Computed values

We ran r2SCAN on GaSrLiN2 (space group C2/m) and found that its mean vibrational wavenumber of the Li sublattice is 444 cm-1, its mean vibrational wavenumber of the Sr sublattice is 131 cm-1, its mean vibrational wavenumber of the Ga sublattice is 224 cm-1 and its mean vibrational wavenumber of the N sublattice is 443 cm-1.